First-principles data

HSE06 ΔSCF on r²SCAN+rVV10 geometries run on amorphous HfO2 with 6.7 OH groups/nm², surface Hf atom (bonded to 6 O, and to Cl of the adsorbate; 3.3 Å below the adsorbate-free surface's top heavy atom) beside intact adsorbed GaCl3, adsorbate coverage of 0.84 per nm² (remark: its lab check passed, but had no case like this; one small patch, and a learned potential made the glass; its calibration, in a metal, may not carry over; a bond of the surface opens; less sure for a transition metal in a compound) finished: binding energy Eb of the hafnium 4f7/2 level with respect to the vacuum level of the surface without adsorbates (calibrated to one measured line) = 20.82 eV